Crystal  Space group  System  Theory  Remark  Result
amorphous In-Zn-O with In:Zn = 2:1  -  O atom (bonded to 2 In and 2 Zn; 3.59 Å from the defect) at an O vacancy (charge +2; the missing O was bonded to 2 In and 1 Zn; nearest metals In at 2.1 Å, Zn at 2.4 Å, In at 3.0 Å, Zn at 3.0 Å and In at 3.2 Å)  r²SCAN  not checked against measurements; a learned potential made the glass; includes a lasting rearrangement of the glass; without the cell's charged background, about 0.2 eV higher per unit of positive charge; with the core hole its sign may differ  initial-state O 1s core-level binding energy shift relative to the O average in the defect-free film -0.20 eV; initial-state chemical shift of the O 1s XPS binding energy from the same atom's defect-free value -0.11 eV
Si  No. 227  interstitial Ge at the perfect screw dislocation, Burgers vector 1/2⟨110⟩, line along ⟨110⟩, core structure: glide set, reconstructed with a double period, one defect per 15.4 Å of line  r²SCAN  this method missed its lab check  E_b to the dislocation (E_b > 0 attractive), E_F − E_VBM = 0.21 eV 2.43 eV; E_b to the dislocation (E_b > 0 attractive), E_F − E_VBM = 0.57 eV 2.89 eV
HfSi(210) surface reaction SiF3I* → SiF2I* + F* (Si-terminated slab, cell edges b < c < a)  -  -  r2SCAN+rVV10//rev-vdW-DF2  not checked against measurements  reaction energy with each species adsorbed separately -1.39 eV
H-covered Si(001)-2×1  -  neutral In atom on Si's site, 2.36 nm² cell  HSE06-D3(BJ)//r2SCAN+rVV10  its electronic state is in doubt; its k-points omit Γ, so the gap may be too wide  calculated E_g,slab (with surface states) for In in the sixth layer 0.38 eV; highest occupied level of the slab (with In in the sixth atomic layer, relative to vacuum) -5.18 eV; lowest unoccupied level of the slab (with In in the sixth atomic layer, relative to vacuum) -4.80 eV; calculated gap of the thin slab with its surface states (with In in the ninth atomic layer) 0.35 eV; highest occupied level of the slab (with In in the ninth atomic layer, relative to vacuum) -5.12 eV; lowest unoccupied level of the slab (with In in the ninth atomic layer, relative to vacuum) -4.77 eV
zinc-blende AlAs  No. 216  Ni_Al, most stable geometry for each charge state  HSE06  not checked against measurements  (-1/-2) charge transition level above the VBM at -1.5% hydrostatic volume change 1.938 eV; (-1/-2) charge transition level above the VBM at +1.5% hydrostatic volume change 1.932 eV; (-1/-2) transition level above the valence band maximum under -2% biaxial (001) in-plane strain, for the lowest-energy orientation 1.876 eV; (-1/-2) transition level above the valence band maximum under +2% biaxial (001) in-plane strain, for the lowest-energy orientation 1.808 eV; (-1/-2) charge transition level above the VBM at -1% strain under uniaxial stress along [110], most favorable defect orientation 1.878 eV; (-1/-2) charge transition level above the VBM at +1% strain under uniaxial stress along [110], most favorable defect orientation 1.922 eV
clean Ir(111) single-crystal surface  -  ordered monolayer of the carboxylic acid C12H24O2 (R-COOH → RCOO* + ½ H2, R = undecyl), molecules packed at 3.93 per nm², 1 to a cell  BEEF-vdW on rev-vdW-DF2 geometries  not checked against measurements  work function of the surface without the monolayer 5.71 eV
gas-phase dissociation BMe2(acac)⁻ → BMe(acac) + CH3⁻  -  acac: acetylacetonato  ωB97M-V//ωB97X-D3(BJ)  not checked against measurements  reaction energy for dissociation at 0 K 2.80 eV
amorphous Ga-Zn-O with Ga:Zn = 1:2  -  O atom (bonded to 3 Ga; to 2 Ga and 1 Zn without the defect; 2.44 Å from the defect) at an O vacancy (charge +2; the missing O was bonded to 1 Ga and 2 Zn; nearest metals Zn at 1.9 Å, Ga at 2.2 Å, Zn at 2.6 Å, Ga at 3.2 Å and Ga at 3.9 Å)  HSE06 on r2SCAN geometries  such values missed their lab check; a learned potential made the glass; includes a lasting rearrangement of the glass  nuclear quadrupole coupling constant C_Q of ¹⁷O 5.51 MHz
additional tungsten atom in the amorphous Zr2Al2O7 matrix  -  q = +4 e, Fermi level in mid-gap, arithmetic mean over the global-minimum sites of the cells  r2SCAN+rVV10 on r2SCAN geometries  not checked against measurements; a learned potential made the glass  solution energy relative to bulk W 1.71 eV; E_sol (ref. free W atom) -6.65 eV
gas-phase protonolysis RuOF4 + HN(CH3)2 → RuO(N(CH3)2)F3 + HF  -  -  transition-state theory with Eckart tunneling on ωB97M-V//ωB97X-D3(BJ)  this method missed its lab check on rates; overstated, as the saddle lies below the reactants  log10 of the reaction efficiency k/k_coll at 100 °C in the high-pressure limit 0.0; log10 of the reaction efficiency k/k_coll at 200 °C in the high-pressure limit -0.1; log10 of the reaction efficiency k/k_coll at 300 °C in the high-pressure limit -0.5; log10 of the reaction efficiency k/k_coll at 400 °C in the high-pressure limit -1.1
In2S3 bilayer (α-In2Se3 type) with the upper layer fourfold side down on the lower layer fourfold side up, sliding from AcBbA BcCaB to AcBbA CaAbC  -  P_⊥ = 4 GPa, sites bottom → top, anions uppercase  r2SCAN+rVV10  not checked against measurements; a layer's own planes slip at some shifts, so it may keep its form only by symmetry  in-plane lattice parameter a constrained to the monolayer value 3.868 angstrom; change in the electrostatic potential rise from the vacuum below to the vacuum above -72.1 mV; switchable 2D polarisation (half the magnitude of the change in vertical dipole per unit area) 0.319 pC/m
diamond(100)-(2×1), with one H on each dimer atom  -  etch step (*C)2(*CH)CH + HF(g) → (*C)(*CH)CHF + *CH (HF breaking the C-C back bond), 1.01 nm² cell  HSE06-D3(BJ)//r2SCAN+rVV10 with a CCSD(T) cluster correction  r2SCAN+rVV10 missed its lab check on barriers  ΔE‡ relative to the adsorbed reactants 4.87 eV; transition-state energy relative to the separated reactants 4.79 eV; activation energy of the reverse reaction 1.28 eV; overall activation energy (maximum energy increase from any state to any subsequent state) 4.87 eV
cluster of 4 Re atoms on a WS2 monolayer  -  best structure from the search, no reaction with the substrate  rev-vdW-DF2  the same calculation in r2SCAN+rVV10 missed its lab check; rests on an intact structure that is metastable against reacting with the surface  formation energy per atom relative to the bulk metal 3.67 eV; E_b/n relative to isolated gas-phase atoms (positive = bound) 4.41 eV; splitting energy into 2-atom + 2-atom adsorbed clusters 5.01 eV
A-type La2O3  -  Si_La–Y_La, charge +1, C1 but nearly Cs symmetry, atom: the defect's Si, with 4 O as neighbours  r²SCAN  -  largest principal self-force constant with all other atoms frozen 44.3 eV/Å²; second-largest eigenvalue of the single-atom Hessian (all other atoms frozen) 40.7 eV/Å²; on-site force constant along the softest direction (all other atoms fixed) 34.5 eV/Å²
SrZrO3 perovskite, Sr site shared with 1 La and 1 K per 8 formula units  -  configuration: lowest-energy found, stress: none, space group: Pm  r2SCAN+rVV10  not checked against measurements  O-projected weight of the valence band edge 0.96; Zr contribution to the conduction band minimum 0.83; O contribution to the conduction band minimum 0.07; Sr contribution to the conduction band minimum 0.07
the CsCl-type RuAl(110) / 12.7 N atoms per nm² / CsCl-type RuAl(110) junction  -  listed from the bottom up, close-packed rows parallel  LDA + Landauer transport  the same calculation in r2SCAN missed its lab check on sharp joins of pure metals; an idealized interface; its magnetic state is unsure; a lower structure may exist  spin-up resistance-area product 5.70 fΩ m²; specific resistance, ↓ spin channel only 5.70 fΩ m²
monoclinic HfO2  No. 14  La_Hf–Lu_Hf, charge -1, spin 1/2, about C1 symmetry, nucleus: O with 3 Hf at 2.13 to 2.21 Å and 1 La at 2.43 Å, 4.45 Å from the atom with the most spin  r2SCAN on HSE06 geometries  this charge is never the stable one; in a test radical the isotropic part was over 25% off the all-electron value  isotropic ¹⁷O hyperfine constant A_iso -4.25 MHz; electron–nuclear dipolar coupling constant T for ¹⁷O (A∥ = A_iso + 2T) -3.00 MHz
cubic SrTiO3:La (Pm-3m) with La_Sr on 3.7% of Sr sites, 6.2×10²⁰ cm⁻³  -  regularly spaced neutral dopants, constrained to the pristine r2SCAN cell, no SO coupling  LAK on r2SCAN geometries  the same calculation in HSE06 missed its lab check; forms that distort the whole host were lower  calculated Δ(E_C − E_V) on doping for the host-like band edges 0.072 eV
Al on In's site near the interface of amorphous Al2O3 on amorphous In3GaZn2O8  -  0.1 Å into the amorphous Al2O3 from interface 1, at a site bonded to 5 O  r²SCAN  one site in one model; one charge is only metastable; the glass itself may hold the carrier; involves a charge at which the stack's own anions bond to each other; the same calculation in HSE06 missed its lab check  trap energy E_T − E_V for the +2/+1 transition, with respect to the a-In3GaZn2O8 valence band 0.08 eV; trap energy E_T − E_V for the +2/0 transition, with respect to the a-In3GaZn2O8 valence band 0.05 eV
amorphous mixed oxide of indium, gallium and zinc in the atomic proportions 1:3:6  -  Zn atom (bonded to 4 O; 3.72 Å from the defect) at interstitial H (charge -1; as H on metal; nearest metals Ga at 1.6 Å, Ga at 2.0 Å, Ga at 2.9 Å, In at 3.0 Å and Zn at 3.3 Å)  HSE06 on r2SCAN geometries  such values missed their lab check; a learned potential made the glass; usually not the lowest form at this charge  C_Q (e²qQ/h) of ⁶⁷Zn -16.5 MHz
amorphous In-Ga-O with In:Ga = 1:2  -  Ga atom (neighbours O at 1.87, 1.87, 1.87 and 1.99 Å; H at 1.78 Å; nearest metal In at 3.00 Å; 1.78 Å from the defect) at interstitial H (charge -1; as H on metal; nearest metals Ga at 1.8 Å, In at 2.0 Å, In at 2.7 Å, Ga at 3.2 Å and In at 3.4 Å)  r²SCAN  not checked against measurements; a learned potential made the glass; usually not the lowest form at this charge; without the cell's charged background, about 0.2 eV higher per unit of positive charge; with the core hole its sign may differ  initial-state Ga 1s core-level binding energy shift relative to the Ga average in the defect-free film -0.04 eV; initial-state chemical shift of the Ga 1s XPS binding energy from the same atom's defect-free value -0.44 eV
(101)-oriented alpha-cristobalite SiO2 with a silanol number of 4.9 OH/nm2 (all single silanols)  -  reaction O-SiH(NMe2)2* + H2O → O-Si(NMe2)2(OH)* + H2 (co-reactant's ligand exchange; following O-H* + SiH(NMe2)3 → O-SiH(NMe2)2* + HNMe2; the grafted Si is bonded to one O of the surface), slab area 1.63 nm² per cell  RPBE//r2SCAN+rVV10  r2SCAN+rVV10 missed its lab check on barriers; a higher saddle may lie on the way  barrier height ΔE‡ referenced to the adsorbed reactant state 1.85 eV; transition-state energy relative to the separated reactants 1.49 eV; reverse barrier from the adsorbed products 1.60 eV
zircon-type HfSiO4  -  Si_Hf–Ti_Hf, charge +1, spin 1/2, about C1 symmetry, nucleus: O with 1 Si at 1.56 Å and 1 Hf at 2.01 Å, 2.63 Å from the atom with the most spin  PBEsol on HSE06 geometries  -  isotropic ¹⁷O hyperfine constant A_iso -5.23 MHz; electron–nuclear dipolar coupling constant T for ¹⁷O (A∥ = A_iso + 2T) -15.9 MHz; ¹⁷O quadrupolar coupling constant C_Q -2.57 MHz; net spin within the atom's Voronoi cell 0.101 electrons
TiN  No. 225  vacancy-mediated Be diffusion, N sublattice, paired with V_N, rich limits at the elemental references or the onset of spontaneous vacancy formation, other compounds not considered  r²SCAN  this method missed its lab check; diffusion in real samples may be far faster  activation energy of diffusion with equilibrium vacancies, Ti-rich 2.38 eV; activation energy of diffusion with equilibrium vacancies, N-rich 4.60 eV
monoclinic ZrO2  No. 14  Y_Zr, charge +1, spin 1, about C1 symmetry, nucleus: O with 2 Zr at 2.01 to 2.14 Å and 1 Y at 2.17 Å, 2.83 Å from the atom with the most spin  r2SCAN on HSE06 geometries  a lower, rearranged state exists  ¹⁷O quadrupolar coupling constant C_Q -0.91 MHz; net spin within the atom's Voronoi cell 0.055 electrons
a single Pt adatom on one layer of pseudomorphic Cu on Pt(111)  -  -  r2SCAN+rVV10  the program warned about an electronic state; the added element's arrangement is assumed  exchange-reaction energy with a surface atom -0.384 eV
the gas-phase oxidative addition RhH(PF3)3 + NH3 → RhH2(NH2)(PF3)3  -  -  transition-state theory with Eckart tunneling on ωB97M-V//ωB97X-D3(BJ)  this method missed its lab check on rates; in ωB97M-V at 300 °C it's limited by the product's own Gibbs energy, so only an upper bound; a species has a lower, rearranged form; needs a change of spin, so may be far slower; may be far slower at low pressure; a path in another spin may be far faster; a species is a high-lying triplet, not what would really form  log₁₀ reaction probability per collision (100 °C, singlet surface, high-pressure limit) -39.0; log₁₀ reaction probability per collision (200 °C, singlet surface, high-pressure limit) -31.1; log₁₀ reaction probability per collision (300 °C, singlet surface, high-pressure limit) -26.0; log₁₀ reaction probability per collision (400 °C, singlet surface, high-pressure limit) -22.4
oxidative attack of aqueous HO2⁻ on the Ge–Si bond of the GeH(SiH3)F–SiH3 cluster model of SiGe  -  explicit solvation by 3 extra waters, 1 molar etchant, oxidation in more than one elementary step  r2SCAN-D4/SMD//B3LYP-D4  this method missed its lab check; the change with temperature is unreliable; ωB97M-V's barriers for Ge and SiGe are far above those from measured etch rates  decadic logarithm of the Eyring–Polanyi rate per bond in s⁻¹ at 80 °C with etchant at 1 mol dm⁻³ 8.2
WCl5 on the Si-terminated (112) surface of tetragonal WSi2 bearing 4.8 CH3 species per nm²  -  cell cross-section 1.24 nm^2  RPBE//rev-vdW-DF2  the same calculation in rev-vdW-DF2 missed its lab check on clean surfaces; an adsorbed state may be short-lived  adsorption energy ΔE_ads (exothermic negative) 0.17 eV
reaction Ti(CH3)Cl3* + H* → Ti(CH3)Cl2* + HCl* on Al-terminated γ-TiAl(110) precovered with 8.8 H per nm²  -  cell cross-section 1.37 nm^2  optB88-vdW//rev-vdW-DF2  the same calculation in rev-vdW-DF2 missed its lab check on clean surfaces' barriers; only an estimate, as no saddle converged  activation energy relative to the separately adsorbed reactants 2.18 eV; change in transition-state energy from the clean surface, with both energies relative to the gas 0.04 eV
amorphous mixed oxide of indium, gallium and zinc in the atomic proportions 5:1:6  -  In atom (bonded to 6 O; to 5 O without the defect; 2.73 Å from the defect) at interstitial H (charge +1; as a hydroxyl; nearest metals Zn at 2.4 Å, Ga at 2.5 Å, In at 2.7 Å, In at 2.7 Å and In at 3.0 Å)  r²SCAN  not checked against measurements; a learned potential made the glass; includes a lasting rearrangement of the glass; without the cell's charged background, about 0.2 eV higher per unit of positive charge; with the core hole its sign may differ  initial-state In 1s core-level binding energy shift relative to the In average in the defect-free film -0.04 eV; initial-state chemical shift of the In 1s XPS binding energy from the same atom's defect-free value 0.05 eV
bare Si0.5Ge0.5(100) in the p(2×2) buckled-dimer reconstruction  -  O atom (in CO; bonded to C) of reacted Mo(CO)6 (split into C5MoO5 (on Ge and Si) and CO (on Si)), coverage 0.82 × 10¹⁴ cm⁻²  PBEsol ΔSCF on r2SCAN+rVV10 geometries  its lab check passed, but had no case like this; one random arrangement of the alloy; other products may be lower; less sure, as electrons probably drifted into a level that the hole pulls down  O 1s core-level binding energy (CLBE, from the surface's pre-adsorption vacuum level, aligned to one measured peak) 538.10 eV